{"formula": "gas-phase electron–YI3 collision process yielding the YI2⁺ fragment ion, a neutral I atom and 2 free electrons", "xc": "ωB97M-V//ωB97X-D3(BJ)", "remark": "not checked against measurements", "thermochemical threshold E_th(0 K) [eV]": 10.32}